Calculated properties

[r2SCAN] trigonal RhRu [P-3m1]: ρλ along the worst axis = 7.77 ×10⁻¹⁶ Ω m²
[r2SCAN+rVV10 shifted to the HSE06 gap] orthorhombic Sr4SbBr5 [Immm]: refractive index n along [100] at λ = 589 nm = 2.62, refractive index for 589 nm light polarised parallel to the b-axis = 2.13, RI at 589 nm (along c) = 2.15
[r2SCAN] orthorhombic ZrPd2Si [Cmcm]: unsigned quadrupole coupling constant (QCC) of Zr = 15.8 MHz, Zr NQR frequency ν_NQR (highest line) = 4.59 MHz, silicon electric field gradient (V_zz) = -0.90 ×10²¹ V/m², Si quadrupolar asymmetry parameter η_Q = 0.94
[r2SCAN] trigonal SrTlLiF6 [P312]: m_e* (DOS) = 0.84 mₑ, effective density of states for electrons at T = 300 K = 1.9e+19 cm⁻³, hole effective mass = 8.6 mₑ, valence band DOS mass = 13 mₑ, valence band effective density of states N_v at 300 K = 1.1e+21 cm⁻³, ΔE(VB1–VB2) = 0.00 eV
[r2SCAN+rVV10] monoclinic C14H20CoSi2 [P2_1]: volume per atom = 9 Å³ per atom
[r2SCAN+U] NaNpO2(CO3) [Pmn21]: average Na Bader charge = 0.90 e, average Np Bader charge = 2.69 e, average C Bader charge = 2.38 e, average O Bader charge = -1.19 e
[r2SCAN+rVV10] K3NaMgCl6 [R-3c]: average atomic basin volume of potassium from Bader analysis = 20.5 Å^3, average atomic basin volume of sodium from Bader analysis = 9.5 Å^3, average atomic basin volume of magnesium from Bader analysis = 5.4 Å^3, average atomic basin volume of chlorine from Bader analysis = 33.4 Å^3
[r2SCAN] Li3NdHo2Se6 [C2/m]: volume per atom = 24 Å³ per atom